Relaxed structures from a DFT study of these cases:
- an N vacancy with added H near the interface of Si3N4 on the polar faces of Al0.25Ga0.75N
- an N vacancy near the interface of Si3N4 on the polar faces of Al0.25Ga0.75N

They can include metastable forms and reference structures, such as a clean host or a free molecule. Learned potentials proposed many of the starting structures, and made any amorphous part.

A periodic cell (Al20Ga55H22N145Si50), relaxed in r2SCAN:
292
Lattice="11.4786 0 0 -0.4415 11.4701 0 -0.3003 -0.2072 23.7841" pbc="T T T"
H 7.29 10.298 0.019
N 10.196 1.19 0.472
N 0.039 6.625 0.54
N 9.171 4.4 0.678
N 6.987 1.965 0.773
N 3.826 2.706 0.833
N 0.747 3.514 0.836
N 6.085 5.017 0.766
N 2.123 8.889 0.845
N 10.562 9.67 0.822
N 4.299 11.07 0.778
N 1.633 0.404 0.942
N 3.096 5.798 0.937
N 8.301 7.361 0.917
N 5.241 8.035 0.906
N 7.471 10.41 1.006
Ga 8.739 2.484 1.236
Ga 10.137 7.848 1.333
Al 9.251 10.955 1.319
Ga 6.536 0.263 1.421
Ga 3.355 0.883 1.439
Al 0.405 1.669 1.353
Ga 5.685 3.173 1.389
Ga 10.951 4.865 1.398
Ga 7.831 5.562 1.443
Al 4.757 6.262 1.446
Ga 1.788 7.04 1.38
Al 0.837 10.177 1.42
Ga 2.576 4.091 1.456
Ga 6.984 8.621 1.542
Ga 3.899 9.32 1.499
N 8.792 2.492 3.239
N 9.23 10.916 3.238
N 0.361 1.742 3.268
N 5.658 3.299 3.343
N 10.969 4.837 3.307
N 10.101 7.827 3.29
N 0.859 10.06 3.331
N 6.529 0.184 3.369
N 3.489 0.937 3.383
N 2.576 4.047 3.402
N 7.822 5.527 3.363
N 4.818 6.32 3.366
N 1.731 7.101 3.377
N 6.948 8.596 3.448
N 3.897 9.304 3.424
Ga 1.683 0.429 3.925
Ga 10.101 1.222 3.938
Ga 6.997 1.994 3.92
Ga 9.208 4.263 3.932
Al 3.038 5.819 3.931
Ga 10.547 9.626 3.947
Ga 3.899 2.738 3.983
Ga 0.806 3.506 3.965
Al 6.076 5.038 3.955
Ga -0.038 6.601 4.002
Ga 8.332 7.326 3.973
Al 5.22 8.064 4.021
Al 2.138 8.842 4.007
Ga 7.457 10.411 3.978
Ga 4.344 11.127 4.037
N 6.08 5.015 5.831
N 1.692 0.438 5.897
N 10.107 1.201 5.888
N 6.989 1.931 5.887
N 3.887 2.73 5.923
N 0.781 3.53 5.919
N 9.27 4.265 5.872
N 2.992 5.836 5.856
N 8.332 7.324 5.903
N 5.206 8.114 5.903
N 2.172 8.837 5.911
N 10.536 9.613 5.903
N 7.429 10.421 5.933
N -0.04 6.553 5.956
N 4.371 11.109 5.988
Ga 7.865 5.506 6.438
Al 6.553 0.186 6.528
Ga 8.765 2.47 6.493
Ga 5.666 3.23 6.516
Ga 2.574 4.04 6.525
Al 10.988 4.791 6.516
Ga 4.773 6.307 6.517
Al 1.713 7.085 6.509
Ga 6.999 8.602 6.537
Al 3.906 9.344 6.54
Ga 3.454 0.944 6.563
Ga 0.39 1.724 6.559
Ga 10.079 7.843 6.579
Ga 0.832 10.124 6.565
Ga 9.22 10.894 6.55
N 7.8 5.419 8.331
N 6.548 0.186 8.426
N 8.765 2.453 8.432
N 11.003 4.791 8.411
N 1.713 7.093 8.402
N 3.95 9.305 8.434
N 3.426 0.982 8.526
N 0.432 1.697 8.533
N 5.616 3.234 8.47
N 2.62 4.006 8.488
N 4.831 6.306 8.477
N 10.034 7.877 8.539
N 6.994 8.575 8.492
N 0.851 10.176 8.539
N 9.233 10.9 8.498
Ga 9.215 4.258 8.967
Al 6.082 4.98 9.004
Ga 10.104 1.22 9.107
Ga 6.984 1.972 9.077
Al 3.893 2.74 9.1
Ga 0.849 3.522 9.128
Ga 3.024 5.82 9.101
Ga -0.064 6.616 9.058
Ga 8.254 7.192 9.15
Al 5.267 8.072 9.067
Ga 2.172 8.852 9.128
Ga 7.451 10.388 9.086
Ga 4.324 11.121 9.063
Al 1.726 0.447 9.179
Ga 10.559 9.675 9.219
N 9.225 4.297 10.904
N 6.104 4.962 10.905
N 10.094 1.347 11.047
N 3.901 2.777 11.005
N -0.09 6.739 10.979
N 5.354 8.099 10.954
N 7.459 10.499 11.031
N 4.28 11.057 11.006
N 1.729 0.505 11.113
N 7.041 1.99 11.052
N 0.83 3.547 11.131
N 2.98 5.888 11.056
N 2.233 8.827 11.095
Ga 7.9 5.723 11.157
N 10.65 9.883 11.235
Ga 10.966 4.928 11.481
Ga 4.841 6.291 11.54
Ga 6.479 0.177 11.585
Al 0.372 1.753 11.649
Al 8.783 2.595 11.55
Ga 5.674 3.229 11.617
Ga 9.931 8.123 11.647
Ga 7.297 8.629 11.578
Al 4.009 9.259 11.602
Ga 3.514 0.988 11.694
Al 1.645 7.115 11.675
Ga 9.164 11.084 11.742
Ga 2.617 4.096 11.775
Ga 1.007 10.161 11.878
H 0.231 1.568 13.227
H 3.871 1.173 13.309
N 6.081 -0.032 13.412
N 8.902 2.971 13.365
N 10.759 5.249 13.419
N 8.096 5.857 13.373
H 7.097 5.67 13.55
N 5.142 6.083 13.46
N 10.033 7.875 13.55
N 6.988 8.32 13.479
N 1.405 7.165 13.559
N 4.064 8.68 13.562
N 5.564 3.146 13.713
N 2.959 4.321 13.659
N 9.008 0.029 13.805
H -0.063 4.565 13.843
N 1.597 9.857 13.833
H 6.543 3.339 13.949
Si 9.162 4.579 13.87
H 4.277 9.619 13.944
Si 5.493 7.645 14.047
Si 8.439 7.557 14.019
Si -0.195 6.867 14.126
Si 4.563 4.653 14.213
H 0.425 2.691 14.264
Si 2.386 8.362 14.325
Si 5.523 1.313 14.393
H 9.313 11.01 14.35
Si 6.941 11.199 14.483
Si 8.798 1.74 14.552
N 0.528 3.439 14.968
N 7.213 1.401 15.111
Si 2.161 3.922 15.111
Si 0.886 10.624 15.112
N 1.496 0.831 15.371
N 9.177 4.378 15.547
N 10.656 10.662 15.533
N 10.068 1.871 15.749
N 3.348 2.748 15.698
N 8.462 7.877 15.733
N 4.624 0.455 15.762
N 5.682 7.665 15.762
N 6.579 10.191 15.793
N 4.711 4.837 15.945
N -0.382 6.797 15.876
Si 10.588 3.491 15.996
N 2.799 8.058 16.015
Si -0.132 0.829 16.128
Si 2.998 1.187 16.139
H 9.046 5.177 16.155
N 1.947 5.261 16.254
Si 7.022 8.606 16.308
Si 4.526 3.341 16.831
Si 9.813 7.598 16.763
Si 4.362 7.938 16.759
N 1.277 10.048 16.756
Si 5.252 10.875 16.777
H 6.397 2.051 16.905
Si 0.495 5.756 17.011
Si 3.443 5.396 17.058
Si -0.377 10.22 17.155
N 11.041 4.219 17.449
N 4.236 9.584 17.395
Si 2.497 9.179 17.455
N 5.681 2.358 17.571
H 6.803 6.059 17.689
N 2.58 1.36 17.788
N 10.303 8.929 17.8
N -0.17 0.338 17.855
N 9.391 6.445 17.944
N 6.845 0.128 18.032
N 4.053 6.704 17.955
N 7.075 8.774 18.016
N 3.489 4.004 18.052
H 2.03 0.62 18.198
N 0.598 6.747 18.448
H 8.72 2.142 18.516
Si 7.919 6.002 18.647
Si 7.361 10.367 18.741
Si 2.662 2.737 18.794
Si 10.043 3.889 18.9
Si 5.906 1.282 19.008
N 9.622 2.212 18.983
N 8.34 4.435 19.188
Si 10.559 6.513 19.231
N 2.096 8.852 19.19
Si 10.345 0.693 19.279
N 8.969 10.675 19.364
Si 10.104 9.302 19.504
Si 6.493 8.13 19.58
Si 4.266 6.282 19.68
N 4.97 -0.058 19.811
N 1.284 3.029 19.818
Si 1.598 7.27 19.798
N 10.917 4.973 19.926
N 3.798 2.307 19.984
N 5.415 4.908 20.02
N 2.557 5.861 20.129
N 7.491 6.866 20.104
N 4.885 7.927 20.13
N 6.389 2.484 20.224
N 9.893 7.774 20.174
N 6.63 9.76 20.178
Si 7.1 4.052 20.293
N 2.133 0.321 20.361
Si 1.709 10.066 20.438
Si 1.112 4.653 20.469
N -0.036 9.892 20.461
Si 4.884 3.374 20.612
Si 3.765 0.744 20.653
Si 4.772 9.742 20.66
Si 1.117 1.598 20.905
N 10.977 0.938 20.995
H -0.395 10.708 20.974
Si 8.688 7.376 21.327
N 0.698 7.368 21.418
H 0.157 8.232 21.379
N 3.128 9.878 21.531
Si 7.251 10.098 21.777
N 8.357 0.286 22.016
N 7.342 4.322 22.032
N 0.764 4.827 22.181
N 9.541 6.029 22.216
N 8.198 8.75 22.177
N 4.063 0.94 22.332
N 4.5 3.646 22.269
N 5.521 10.149 22.264
H 7.557 0.828 22.364
Si 9.8 1.254 22.377
N 1.66 2.295 22.391
N 10.102 3.033 22.378
H 5.465 6.139 22.397
Si -0.167 6.241 22.506
Si 8.952 4.402 22.689
Si 5.758 4.748 22.799
Si 4.04 10.826 22.814
Si 3.414 2.41 22.898
Si 0.363 3.347 22.898
H 1.897 8.663 23.607
H 10.213 9.444 23.582
H 7.944 7.311 23.69
H 4.969 7.89 23.669

A periodic cell (Al20Ga55H22N145Si50), relaxed in r2SCAN:
292
Lattice="11.4786 0 0 -0.4415 11.4701 0 -0.3003 -0.2072 23.7841" pbc="T T T"
H 7.294 10.298 0.02
N 10.195 1.189 0.474
N 0.039 6.624 0.542
N 9.171 4.399 0.679
N 6.987 1.964 0.775
N 3.826 2.704 0.834
N 0.747 3.512 0.838
N 6.085 5.016 0.768
N 2.121 8.887 0.849
N 10.561 9.669 0.825
N 4.299 11.068 0.778
N 1.632 0.402 0.945
N 3.094 5.797 0.94
N 8.3 7.36 0.919
N 5.239 8.033 0.909
N 7.47 10.409 1.008
Ga 8.738 2.484 1.238
Ga 10.136 7.847 1.337
Al 9.25 10.954 1.323
Ga 6.536 0.261 1.423
Ga 3.354 0.882 1.44
Al 0.403 1.668 1.355
Ga 5.685 3.173 1.392
Ga 10.95 4.864 1.401
Ga 7.831 5.561 1.446
Al 4.756 6.261 1.449
Ga 1.786 7.038 1.384
Al 0.835 10.176 1.424
Ga 2.576 4.089 1.459
Ga 6.983 8.62 1.545
Ga 3.898 9.319 1.501
N 8.789 2.492 3.242
N 9.228 10.915 3.242
N 0.358 1.741 3.271
N 5.656 3.298 3.347
N 10.966 4.836 3.311
N 10.097 7.826 3.294
N 0.855 10.059 3.335
N 6.527 0.183 3.371
N 3.486 0.935 3.385
N 2.573 4.045 3.405
N 7.82 5.527 3.365
N 4.815 6.318 3.369
N 1.728 7.099 3.38
N 3.894 9.303 3.427
N 6.945 8.595 3.45
Ga 1.68 0.428 3.929
Ga 10.098 1.222 3.942
Ga 6.995 1.993 3.924
Ga 9.205 4.263 3.938
Al 3.034 5.817 3.934
Ga 3.896 2.736 3.986
Ga 0.802 3.504 3.969
Al 6.074 5.036 3.959
Ga -0.043 6.599 4.008
Ga 8.328 7.324 3.977
Al 5.217 8.063 4.023
Al 2.135 8.841 4.01
Ga 10.544 9.623 3.953
Ga 7.455 10.411 3.981
Ga 4.342 11.126 4.039
N 6.078 5.014 5.835
N 1.689 0.436 5.902
N 10.102 1.201 5.892
N 6.987 1.931 5.891
N 3.884 2.727 5.926
N 0.774 3.529 5.923
N 9.263 4.266 5.878
N 2.985 5.833 5.858
N 8.326 7.324 5.907
N 5.2 8.113 5.905
N 2.167 8.836 5.914
N 10.531 9.61 5.91
N 7.426 10.421 5.936
N -0.047 6.553 5.961
N 4.368 11.107 5.99
Ga 7.861 5.509 6.448
Al 6.55 0.186 6.531
Ga 8.762 2.472 6.5
Ga 5.663 3.229 6.52
Ga 2.568 4.037 6.527
Al 10.982 4.79 6.523
Ga 4.768 6.303 6.518
Al 1.706 7.084 6.511
Ga 6.993 8.601 6.538
Al 3.9 9.343 6.542
Ga 3.451 0.941 6.568
Ga 0.386 1.722 6.564
Ga 10.07 7.84 6.592
Ga 0.827 10.122 6.57
Ga 9.217 10.893 6.554
N 7.792 5.425 8.343
N 6.544 0.187 8.431
N 8.761 2.458 8.438
N 10.995 4.791 8.417
N 1.703 7.093 8.403
N 3.941 9.306 8.437
N 3.425 0.976 8.534
N 0.428 1.693 8.537
N 5.613 3.232 8.473
N 2.613 3.999 8.488
N 4.821 6.301 8.475
N 6.98 8.577 8.492
N 0.843 10.173 8.546
N 9.229 10.9 8.502
N 10.014 7.87 8.555
Ga 9.203 4.267 8.987
Al 6.078 4.979 9.015
Ga 10.099 1.222 9.11
Ga 6.982 1.973 9.084
Al 3.89 2.738 9.101
Ga 0.84 3.52 9.133
Ga 3.011 5.813 9.095
Ga -0.073 6.615 9.066
Al 5.253 8.066 9.06
Ga 2.165 8.85 9.131
Ga 7.447 10.391 9.082
Ga 4.324 11.118 9.071
Al 1.722 0.445 9.184
Ga 8.226 7.17 9.171
Ga 10.551 9.668 9.227
N 9.209 4.315 10.909
N 6.076 4.949 10.905
N 5.346 8.085 10.945
N 10.089 1.344 11.05
N 3.897 2.769 11.009
N 2.959 5.875 11.044
N -0.09 6.743 10.987
N 7.467 10.455 11.039
N 4.293 11.052 11.024
N 1.737 0.506 11.124
N 7.045 1.98 11.057
N 0.817 3.543 11.129
N 2.237 8.825 11.099
N 10.661 9.893 11.244
Ga 7.847 5.694 11.318
Ga 7.371 8.519 11.426
Ga 10.956 4.931 11.498
Ga 4.815 6.278 11.524
Ga 6.501 0.161 11.596
Al 8.785 2.604 11.556
Ga 5.673 3.224 11.623
Al 4.015 9.249 11.599
Ga 3.525 0.986 11.678
Al 0.367 1.752 11.655
Al 1.648 7.11 11.677
Ga 9.978 8.129 11.686
Ga 9.164 11.082 11.744
Ga 2.602 4.087 11.775
Ga 1.016 10.163 11.885
H 0.232 1.558 13.232
H 3.95 1.193 13.331
N 8.125 5.875 13.319
N 6.126 -0.014 13.433
N 8.922 3.001 13.357
N 10.806 5.244 13.43
N 5.035 6.081 13.438
N 6.978 8.252 13.433
N 1.431 7.167 13.561
N 10.077 7.904 13.588
N 4.077 8.69 13.569
N 5.566 3.156 13.701
N 2.948 4.279 13.656
H 6.954 9.233 13.696
N 9.007 0.07 13.829
H -0.02 4.561 13.846
Si 9.142 4.635 13.845
N 1.607 9.865 13.835
H 6.538 3.378 13.94
Si 8.492 7.423 13.999
H 4.299 9.621 13.962
Si -0.166 6.86 14.131
Si 5.426 7.567 14.063
Si 4.555 4.634 14.201
H 0.423 2.686 14.275
Si 2.393 8.369 14.325
Si 5.475 1.331 14.366
H 9.319 11.062 14.373
Si 8.804 1.807 14.563
Si 6.959 11.317 14.552
N 0.535 3.42 14.991
N 7.209 1.475 15.144
Si 2.163 3.906 15.117
Si 0.884 10.63 15.112
N 1.504 0.834 15.375
N 9.183 4.398 15.528
N 10.655 10.678 15.531
N 3.366 2.737 15.701
N 8.458 7.853 15.709
N 4.625 0.442 15.76
N 10.065 1.887 15.767
N 5.683 7.672 15.756
N 6.598 10.185 15.767
N 4.71 4.833 15.936
N -0.367 6.795 15.882
Si 10.585 3.512 15.992
N 2.804 8.059 16.015
Si -0.129 0.845 16.131
Si 3.004 1.181 16.148
H 9.007 5.168 16.159
N 1.95 5.254 16.255
Si 7.038 8.593 16.311
Si 9.816 7.593 16.75
Si 4.537 3.341 16.833
Si 4.363 7.935 16.765
N 1.273 10.044 16.754
Si 5.249 10.866 16.771
H 6.401 2.05 16.897
Si 0.499 5.754 17.015
Si 3.448 5.391 17.052
Si -0.382 10.226 17.15
N 4.241 9.579 17.397
N 11.038 4.226 17.452
Si 2.494 9.178 17.453
N 5.687 2.352 17.57
H 6.804 6.059 17.69
N 2.582 1.358 17.794
N 10.295 8.932 17.788
N -0.168 0.342 17.856
N 9.391 6.45 17.941
N 6.845 0.116 18.02
N 4.06 6.698 17.953
N 7.079 8.77 18.013
N 3.496 4.003 18.051
H 2.017 0.626 18.198
H 8.738 2.143 18.488
N 0.601 6.748 18.451
Si 7.922 6.002 18.646
Si 7.365 10.365 18.738
Si 2.666 2.738 18.795
Si 10.046 3.89 18.901
Si 5.912 1.279 19.002
N 9.622 2.212 18.988
N 8.343 4.436 19.187
Si 10.56 6.514 19.228
N 2.101 8.852 19.189
Si 10.347 0.695 19.281
N 8.971 10.676 19.361
Si 10.105 9.301 19.496
Si 6.495 8.128 19.582
Si 4.269 6.277 19.68
N 4.974 -0.058 19.808
N 1.287 3.031 19.818
Si 1.6 7.271 19.801
N 10.918 4.976 19.928
N 3.799 2.308 19.987
N 5.418 4.906 20.021
N 2.56 5.862 20.13
N 7.494 6.866 20.103
N 4.887 7.926 20.127
N 6.393 2.481 20.222
N 9.896 7.775 20.172
N 6.633 9.758 20.174
Si 7.104 4.049 20.291
N 2.135 0.321 20.363
N -0.034 9.893 20.45
Si 1.711 10.067 20.435
Si 1.113 4.653 20.47
Si 4.889 3.372 20.613
Si 3.768 0.744 20.652
Si 4.774 9.742 20.658
Si 1.119 1.598 20.906
N 10.979 0.938 20.995
H -0.394 10.707 20.965
Si 8.692 7.377 21.326
N 0.7 7.37 21.421
H 0.157 8.233 21.379
N 3.131 9.879 21.528
Si 7.253 10.098 21.775
N 8.359 0.285 22.015
N 7.345 4.32 22.032
N 0.766 4.827 22.183
N 9.543 6.03 22.217
N 8.2 8.751 22.175
N 4.066 0.939 22.332
N 4.505 3.644 22.27
N 5.523 10.148 22.261
H 7.557 0.829 22.358
Si 9.801 1.253 22.378
N 1.662 2.295 22.393
N 10.104 3.033 22.38
H 5.468 6.137 22.398
Si -0.166 6.241 22.508
Si 8.954 4.402 22.69
Si 5.761 4.747 22.8
Si 4.042 10.824 22.814
Si 3.417 2.409 22.899
Si 0.365 3.347 22.899
H 1.893 8.661 23.611
H 10.212 9.443 23.585
H 7.944 7.307 23.692
H 4.968 7.887 23.672

A periodic cell (Al20Ga55H22N145Si50), relaxed in r2SCAN:
292
Lattice="11.4786 0 0 -0.4415 11.4701 0 -0.3003 -0.2072 23.7841" pbc="T T T"
H 7.287 10.3 0.018
N 10.195 1.187 0.472
N 0.038 6.623 0.541
N 9.171 4.398 0.678
N 6.985 1.964 0.773
N 3.824 2.704 0.833
N 0.746 3.511 0.837
N 6.084 5.016 0.767
N 2.12 8.887 0.848
N 10.559 9.668 0.824
N 4.299 11.067 0.776
N 1.63 0.402 0.944
N 3.093 5.797 0.938
N 8.3 7.359 0.917
N 5.238 8.033 0.907
N 7.468 10.409 1.005
Ga 8.736 2.483 1.237
Ga 10.135 7.847 1.337
Al 9.249 10.954 1.321
Ga 6.535 0.262 1.423
Ga 3.353 0.881 1.438
Al 0.402 1.667 1.355
Ga 5.684 3.173 1.391
Ga 10.949 4.864 1.401
Ga 7.83 5.561 1.444
Al 4.754 6.261 1.448
Ga 1.785 7.038 1.384
Al 0.834 10.175 1.423
Ga 2.575 4.09 1.458
Ga 6.981 8.62 1.543
Ga 3.897 9.319 1.5
N 8.787 2.494 3.241
N 9.226 10.916 3.24
N 0.356 1.743 3.27
N 5.655 3.3 3.345
N 10.964 4.838 3.31
N 10.095 7.827 3.293
N 0.853 10.06 3.334
N 6.525 0.185 3.37
N 3.485 0.937 3.383
N 2.571 4.047 3.404
N 7.818 5.529 3.364
N 4.813 6.319 3.368
N 1.725 7.1 3.38
N 6.943 8.596 3.448
N 3.892 9.305 3.425
Ga 1.678 0.43 3.926
Ga 10.096 1.224 3.941
Ga 6.993 1.995 3.923
Ga 9.202 4.266 3.938
Al 3.032 5.819 3.935
Ga 3.895 2.739 3.984
Ga 0.8 3.507 3.968
Al 6.072 5.039 3.959
Ga -0.045 6.602 4.008
Ga 8.326 7.326 3.977
Al 5.215 8.064 4.022
Al 2.133 8.842 4.009
Ga 10.541 9.625 3.952
Ga 7.452 10.411 3.98
Ga 4.34 11.127 4.037
N 6.076 5.018 5.834
N 1.686 0.44 5.898
N 10.099 1.205 5.89
N 6.983 1.935 5.889
N 3.882 2.732 5.923
N 0.772 3.534 5.922
N 9.261 4.271 5.878
N 2.983 5.838 5.859
N 8.324 7.327 5.906
N 5.198 8.115 5.903
N 2.164 8.838 5.913
N 10.527 9.613 5.91
N 7.423 10.423 5.934
N -0.051 6.557 5.963
N 4.365 11.111 5.987
Al 6.547 0.19 6.529
Ga 8.758 2.477 6.498
Ga 5.66 3.235 6.52
Ga 2.566 4.041 6.525
Al 10.978 4.794 6.523
Ga 7.857 5.514 6.452
Ga 4.767 6.308 6.521
Al 1.704 7.087 6.513
Ga 6.99 8.603 6.541
Al 3.899 9.346 6.539
Ga 3.449 0.946 6.563
Ga 0.383 1.727 6.559
Ga 10.065 7.844 6.595
Ga 0.825 10.126 6.566
Ga 9.212 10.897 6.551
N 7.788 5.432 8.345
N 6.541 0.191 8.428
N 8.757 2.465 8.435
N 10.992 4.797 8.42
N 1.699 7.097 8.406
N 3.938 9.309 8.432
N 3.421 0.985 8.524
N 0.425 1.7 8.531
N 5.61 3.24 8.472
N 2.611 4.006 8.487
N 4.82 6.308 8.478
N 6.977 8.579 8.492
N 0.842 10.179 8.543
N 9.224 10.906 8.501
N 10.011 7.878 8.561
Ga 9.197 4.274 8.985
Al 6.076 4.986 9.022
Ga 10.094 1.23 9.103
Ga 6.977 1.978 9.081
Al 3.888 2.743 9.1
Ga 0.84 3.525 9.129
Ga 3.013 5.818 9.097
Ga -0.078 6.621 9.065
Al 5.252 8.074 9.066
Ga 2.165 8.855 9.127
Ga 7.44 10.387 9.081
Ga 4.317 11.124 9.064
Al 1.721 0.453 9.176
Ga 8.211 7.181 9.199
Ga 10.55 9.68 9.215
N 9.209 4.318 10.91
N 6.076 4.96 10.914
N 10.086 1.353 11.042
N 3.894 2.776 11.003
N 2.957 5.882 11.046
N -0.102 6.75 10.997
N 5.334 8.1 10.95
N 7.458 10.475 11.029
N 4.278 11.06 11.007
N 1.727 0.51 11.108
N 7.039 1.989 11.055
N 0.819 3.547 11.13
N 2.229 8.829 11.097
Ga 7.853 5.717 11.306
N 10.65 9.889 11.255
Ga 10.956 4.927 11.484
Ga 4.816 6.291 11.544
Ga 6.48 0.173 11.582
Al 0.365 1.754 11.647
Al 8.78 2.61 11.55
Ga 5.666 3.231 11.625
Ga 9.923 8.116 11.597
Ga 7.279 8.602 11.57
Al 4.007 9.265 11.603
Ga 3.512 0.994 11.698
Al 1.648 7.116 11.672
Ga 9.153 11.094 11.73
Ga 2.609 4.092 11.775
Ga 1.015 10.174 11.863
H 0.232 1.551 13.225
H 3.854 1.171 13.308
N 8.199 5.889 13.298
N 6.088 -0.012 13.412
N 8.928 2.991 13.358
N 10.822 5.251 13.431
N 5.039 6.117 13.452
N 6.99 8.324 13.468
N 1.448 7.162 13.566
N 10.094 7.918 13.616
N 4.081 8.712 13.564
N 5.566 3.156 13.713
N 2.955 4.295 13.657
N 9.008 0.046 13.792
H 0.001 4.562 13.844
Si 9.158 4.622 13.848
N 1.591 9.844 13.831
H 6.542 3.382 13.937
H 4.304 9.65 13.94
Si 8.377 7.446 13.996
Si 5.497 7.633 14.033
H 10.289 8.846 14.003
Si 4.562 4.667 14.202
Si -0.106 6.796 14.163
H 0.432 2.679 14.265
Si 2.425 8.371 14.324
H 9.315 11.05 14.347
Si 5.539 1.335 14.397
Si 8.802 1.766 14.541
Si 6.947 11.213 14.482
N 0.539 3.419 14.976
N 7.223 1.414 15.114
Si 2.171 3.904 15.112
Si 0.917 10.626 15.119
N 1.507 0.828 15.377
N 9.192 4.387 15.528
N 10.674 10.639 15.513
N 10.071 1.863 15.744
N 3.362 2.741 15.703
N 8.477 7.862 15.707
N 4.637 0.454 15.764
N 5.696 7.665 15.752
N 6.597 10.195 15.788
N 4.711 4.837 15.94
N -0.36 6.784 15.89
Si 10.589 3.489 15.985
N 2.815 8.056 16.015
Si -0.13 0.821 16.117
Si 3.013 1.183 16.147
H 9.029 5.16 16.159
N 1.949 5.25 16.254
Si 7.037 8.604 16.292
Si 4.538 3.344 16.831
Si 9.813 7.578 16.761
Si 4.381 7.932 16.755
N 1.291 10.041 16.759
Si 5.265 10.873 16.774
H 6.409 2.054 16.908
Si 0.504 5.733 17.029
Si 3.45 5.395 17.052
Si -0.365 10.207 17.15
N 11.041 4.207 17.448
N 4.252 9.579 17.394
Si 2.515 9.171 17.457
N 5.691 2.36 17.573
H 6.808 6.049 17.684
N -0.172 0.323 17.839
N 2.585 1.356 17.792
N 10.307 8.917 17.789
N 9.395 6.433 17.944
N 6.854 0.126 18.031
N 4.06 6.701 17.953
N 7.088 8.769 18.005
N 3.496 4.004 18.051
H 2.037 0.616 18.203
H 8.737 2.128 18.484
N 0.603 6.736 18.456
Si 7.92 5.991 18.646
Si 7.369 10.362 18.735
Si 2.669 2.736 18.793
Si 10.045 3.878 18.9
Si 5.914 1.279 19.007
N 9.624 2.2 18.976
N 8.343 4.426 19.189
Si 10.562 6.502 19.234
N 2.104 8.844 19.189
Si 10.35 0.684 19.273
N 8.976 10.666 19.358
Si 10.108 9.293 19.497
Si 6.499 8.126 19.571
Si 4.273 6.276 19.678
N 4.975 -0.061 19.808
N 1.29 3.026 19.816
Si 1.604 7.264 19.803
N 10.919 4.962 19.927
N 3.802 2.304 19.984
N 5.421 4.903 20.02
N 2.564 5.857 20.132
N 7.495 6.861 20.099
N 4.892 7.924 20.125
N 6.393 2.478 20.228
N 9.897 7.768 20.171
N 6.636 9.755 20.171
Si 7.103 4.045 20.294
N 2.137 0.316 20.36
N -0.031 9.887 20.447
Si 1.715 10.061 20.434
Si 1.116 4.647 20.471
Si 4.888 3.37 20.614
Si 3.77 0.741 20.651
Si 4.778 9.738 20.656
Si 1.121 1.594 20.904
N 10.981 0.934 20.989
H -0.391 10.702 20.961
Si 8.691 7.371 21.325
N 0.701 7.364 21.419
H 0.159 8.228 21.378
N 3.133 9.874 21.527
Si 7.255 10.093 21.772
N 8.361 0.281 22.01
N 7.344 4.319 22.033
N 0.766 4.823 22.182
N 9.543 6.025 22.214
N 8.202 8.745 22.173
N 4.066 0.936 22.33
N 4.502 3.643 22.27
N 5.525 10.146 22.259
H 7.559 0.824 22.352
Si 9.802 1.25 22.375
N 1.661 2.291 22.391
N 10.103 3.029 22.377
H 5.468 6.136 22.395
Si -0.166 6.237 22.509
Si 8.953 4.399 22.69
Si 5.759 4.746 22.8
Si 4.044 10.822 22.812
Si 3.416 2.407 22.898
Si 0.364 3.343 22.898
H 1.892 8.66 23.61
H 10.21 9.441 23.584
H 7.943 7.309 23.69
H 4.966 7.886 23.67
